With r2SCAN ΔSCF on r2SCAN+rVV10 geometries, we obtain for a surface Rh atom (bonded to H and 9 Rh, and to C of the adsorbate; 0.1 Å above the adsorbate-free surface's top heavy atom) beside reacted CH2 (split into CH (on Rh) and H (on Rh)) on clean Rh(111) (coverage = 1.01/nm2) (remark: other products may be lower) a Rh 3d5/2 core-level binding energy (CLBE, Fermi-level reference, aligned to one measured peak) of 307.14 eV, a rhodium 3d5/2 core-electron binding energy shift (ΔCEBE) from the same level in the substrate of -0.08 eV, an initial-state part of BE(Rh 3d5/2) − BE(substrate Rh 3d5/2) of -0.28 eV and a core-hole screening contribution to the Rh 3d5/2 BE shift relative to the substrate signal of 0.20 eV.